Calculated properties

A surface Al atom (bonded to 8 Al, and to O of the adsorbate; 0.1 Å above the adsorbate-free surface's top heavy atom; one of 2 alike) beside the adsorbed product of the step H2O → OH* + H* (H2O dissociates at a bond to H) on clean (111) surface of aluminum (adsorbate coverage of 0.91 per nm²) was studied in r2SCAN+rVV10 (remark: the product may have lower forms), where its shortest Al–Al bond length equals 2.72 Å, its longest Al–Al bond length equals 2.91 Å and its r(Al_surf–O_ads) equals 1.88 Å.